hybrid DFT (HSE06) predicts that In$_4$P$_2$NSb (space group Pmm2) has a highest Γ-point phonon frequency of the simulation cell of 497.5 cm^-1 and a ΔH$_{mix}$ relative to In$_4$N$_3$Sb (Pmm2) and In$_4$P$_3$Sb (Pmm2) of 34.74 meV/atom.
DFT-PBEsol predicts that CsYIn$_2$Br$_6$ (space group R3) has an elastic modulus C$_{33}$ of 12.90 GPa, an elastic modulus C$_{44}$ of 4.54 GPa, a Poisson's ratio (Hill) of 0.428, a polycrystalline longitudinal sound velocity of 1.986 km s⁻¹, a polycrystalline shear wave velocity of 0.706 km s⁻¹ and a Θ$_D$ (elastic) of 70.21 K.
DFT-PBEsol predicts that Cu$_2$IrMg (space group P4/mmm) has a formation enthalpy of -0.08 eV per atom.
DFT (LDA) gives LiTiIrSn (space group F$\bar{4}$3m) a calculated lowest direct bandgap of 1.570 eV.
DFT (r2SCAN) gives LaAsO$_4$ (space group I4$_1$/amd) an average volume per atom of 15.0 A^3/atom.
r2SCAN+SOC predicts that BiSbGeO$_5$ (space group Cm) ([001] axis strained uniaxially by +0.8%) has an average volume per atom of 14.7 A^3/atom.
PET-MAD-S 1.6 (machine-learned potential) gives ordered Mo$_{0.5}$W$_{0.5}$GeSi (space group C2/m) a compression modulus of 185 GPa.
DFT (r2SCAN) gives BaPdPbSi$_2$ (space group I4mm) a softest optical mode frequency at q = 0 (negative if unstable) of 63.03 cm^-1.
PET-OMat-S (machine-learned potential) predicts that CdAg$_2$ZrS$_4$ (space group I$\bar{4}$) has a formation enthalpy of -0.72 eV per atom.
SCAN+rVV10 predicts that La$_2$AgCd$_3$ (space group P$\bar{6}$m2) has a formation enthalpy of -0.42 eV per atom.
SevenNet-l3i5 (machine-learned potential) gives Ta3Se (space group Pm-3n) a formation enthalpy of -0.03 eV per atom.
hybrid DFT (HSE06) gives NbW$_2$Mo (space group F$\bar{4}$3m) a formation enthalpy of -0.09 eV per atom.
HSEsol gives NbNiPt (space group C2/c) (+3% (001) biaxial strain) a N(E) within ~0.2 eV of E$_F$ of 0.505 states/eV per atom, an energy difference ΔE with respect to the unstrained lattice of 35.78 meV/atom and a half-trace of the in-plane stress tensor (compression negative) of 12.72 GPa.
DFT-PBEsol predicts that Be$_2$PN$_3$ (space group Cmc2$_1$) has an average electron effective mass of 0.56 m_0.
DFT-PBEsol predicts that MgSe$_2$ (space group Pnnm) (remark: doubtful) has a mean clamped-ion dielectric constant of 7.769 and a static refractive index n(0) averaged over directions of 2.787.
DFT-PBEsol gives HfNb$_2$Au$_9$ (space group P$\bar{3}$m1) (lattice fixed to that of Nb$_2$VAu$_9$) (remark: doubtful: a missing or small moment may come from starting with too little spin, or none; without LO-TO splitting) a highest optical phonon frequency at Γ of 159 cm^-1.